DFT results

LaCBr [C2/m] was studied in r2SCAN+rVV10, where its mean plasma frequency within the layers equals 3.82 eV.

ZrCBr [C2/m] was studied in r2SCAN+rVV10, where its mean plasma frequency within the layers equals 4.97 eV.

Within r2SCAN+rVV10, HoCCl [C2/m] is found to have a mean plasma frequency within the layers of 4.97 eV.

Within r2SCAN+rVV10, Mo2PoSe4 [P-3m1] is found to have a mean plasma frequency within the layers of 5.15 eV.